First-principles data

compound & symmetry & theory & remark & result \\
\hline
Ba2Ir3AgSn4 & No. 115 & r²SCAN & - & color coordinate L* 77; a* (CIELAB colour) 0.00; CIELAB b* 9; CIELAB chroma C* 9 \\
SrAl2Si2 & No. 194 & r²SCAN & - & strontium electric field gradient (V_zz) -3.22 ×10²¹ V/m²; asymmetry parameter η of the Sr EFG tensor 0.00; magnitude of the Sr quadrupole coupling constant 23.8 MHz; highest ν_NQR(Sr) 3.96 MHz; aluminum electric field gradient (V_zz) 0.18 ×10²¹ V/m²; asymmetry parameter η of the Al EFG tensor 0.00 \\
LaMnNi2 & No. 166 & r²SCAN & - & Re(ε) at 633 nm -2.1; imaginary part of the dielectric function at 633 nm 21 \\
WOCl4 & I4 & r2SCAN+rVV10 & - & C16 1.6 GPa \\
AmVSiO5 & No. 2 & r2SCAN+U & - & Si 3p PDOS per atom integrated over occupied states 0.9; barycentre of the filled part of the Si 3p band referenced to the valence band edge E_v -6.47 eV; O 2p PDOS per atom integrated over occupied states 5.0; barycentre of the filled part of the O 2p band referenced to the valence band edge E_v -4.76 eV \\
C9H11AlO2Se & No. 2 & r2SCAN+rVV10 & - & hole effective mass along [010] 2.7 m0; m_h* (8° from a*) 3.6 m0; effective hole mass along a direction tilted 4° from the normal to the a–b plane 12 m0 \\
Na2GaAlO4 & No. 82 & r²SCAN & - & heat of formation -2.42 eV/atom \\
CaMnCuGe2 & I-4m2 & r²SCAN & - & Ge 4p PDOS per atom integrated over occupied states 3.6; occupied Ge 4p band center relative to the Fermi level -3.05 eV \\
rock-salt ErAs & - & r²SCAN & - & imaginary part of the interband dielectric function at 0.5 eV 1.9; imaginary part of the interband dielectric function at 0.75 eV 0.36; imaginary part of the interband dielectric function at 1 eV 4.6; imaginary part of the interband dielectric function at 1.25 eV 10; imaginary part of the interband dielectric function at 1.5 eV 13; imaginary part of the interband dielectric function at 2 eV 11 \\
Dy5Ir4Si10 & No. 127 & r²SCAN & 4f levels left out & calculated band-gap energy (incl. SOC) 0.00 eV \\
SmCo2Ge2 & I4/mmm & r²SCAN & - & ρλ figure of merit along the worst transport axis 19.4 ×10⁻¹⁶ Ω m² \\
C12H8Ag3N3O7 & No. 2 & r2SCAN+rVV10 & - & C11 24.5 GPa; C12 17.0 GPa; C13 15.3 GPa; C22 28.4 GPa; C23 17.3 GPa; C33 162 GPa \\
Cs5SbS4F2 & No. 38 & r2SCAN+rVV10 & - & energy above hull (E_hull) 73 meV/atom; cohesive energy 3.39 eV/atom; ρ 3.63 g/cm3; ΔE_f with SOC -1.655 eV/atom \\
Ba2Ir2Ge2B & C2/m & r²SCAN & - & volume-normalised absorption cross-section of a small spherical particle in water over 400–700 nm 15 μm²/μm³; volume-normalised absorption cross-section of a small spherical particle in water over 700–1350 nm 7.6 μm²/μm³ \\
CsGa(SeO3)2 & No. 12 & r2SCAN + SOC & - & valence-band spin splitting Δ_v 0.00 meV; valence-band spin-splitting coefficient α 0.00 eV Å; spin splitting Δ_CB 0.00 meV; CB spin-splitting coefficient α 0.00 eV Å \\
Mg2PaN3 & No. 71 & r²SCAN & - & mean Bader effective charge Q_B of Mg 1.71 e; mean Bader effective charge Q_B of Pa 2.50 e; mean Bader effective charge Q_B of N -1.97 e \\
Ag5BiF8 & No. 119 & r²SCAN & - & Ag 4d PDOS per atom integrated over occupied states 9.9; barycentre of the filled part of the Ag 4d band referenced to the valence band edge E_v -1.40 eV; Bi 6s PDOS per atom integrated over occupied states 1.9; barycentre of the filled part of the Bi 6s band referenced to the valence band edge E_v -8.05 eV; Bi 6p PDOS per atom integrated over occupied states 0.9; barycentre of the filled part of the Bi 6p band referenced to the valence band edge E_v -5.06 eV \\
K3YAc2O6 & No. 12 & HSE & - & calculated bandgap energy 4.76 eV \\
NaMgGa(SO4)3 & No. 161 & r²SCAN & - & m_e* in the ab plane 0.52 m0; electron effective mass along c 0.56 m0 \\
Nb4Mn3Fe & No. 47 & r²SCAN & - & compression modulus 219 GPa \\
Pd2V3TeS6 & P-62m & r²SCAN & - & mean Bader effective charge Q_B of Pd 0.16 e; mean Bader effective charge Q_B of V 1.40 e; mean Bader effective charge Q_B of Te 0.41 e; mean Bader effective charge Q_B of S -0.82 e \\
MgPd15Sb4 & No. 123 & r²SCAN & - & absorptive part ε_2 of the interband dielectric function averaged from 800 to 2500 nm 40 \\
Ra2YWO6 & R-3m & r2SCAN+U & - & paramagnetic Curie temperature θ_p 4.5 K \\
MoTeS & No. 186 & r2SCAN+rVV10 shifted to the HSE06 gap & - & n(0) 3.79; optical permittivity ε_opt 14.4; real part of the complex refractive index at 589 nm 5.00; long-wavelength Δn 0.840; birefringence (λ = 589 nm) 1.594; photon energy hν at the 1 per micron onset of direct absorption 1.79 eV \\
PaMnH6 & No. 166 & r²SCAN & - & C11 294 GPa; C12 77.8 GPa; C13 63.9 GPa; C33 180 GPa; C44 49.4 GPa; C14 25.5 GPa \\
CdGaAlSe4 & No. 82 & r2SCAN+rVV10 & - & m_e* 0.20 m0 \\
Tl3Bi3ZrSe8 & R-3m & r2SCAN+rVV10 & - & Zr 4d PDOS per atom integrated over occupied states 2.6; Se 4p PDOS per atom integrated over occupied states 4.6; barycentre of the filled part of the Se 4p band referenced to the valence band edge E_v -2.24 eV \\
Co(C4H6N8)(N3)2 & No. 2 & r2SCAN+rVV10 & - & intralayer electron effective mass 29 m0; conduction-band density-of-states effective mass 17 m0; effective conduction band density of states (300 K) 1.8e+21 cm^-3; E(next same-spin CB) − E(lowest CB) 1.07 eV; hole effective mass 3.3 m0; intralayer hole effective mass 2.2 m0 \\
C15H10N2S & No. 2 & r2SCAN+rVV10 & - & calculated lowest direct bandgap 2.87 eV \\
Sc3Al2 & P42/mnm & r²SCAN & - & Sc-3d N(E_F) per eV per Sc atom 0.91; Al-3p N(E_F) per eV per Al atom 0.22 \\
C16H22Br6F2N2Sn & P-1 & r2SCAN+rVV10 & - & heat of formation -0.31 eV/atom \\
AgIrO3 & P-1 & r²SCAN & - & absolute local spin moment on Ir including SOC 0.32 μB \\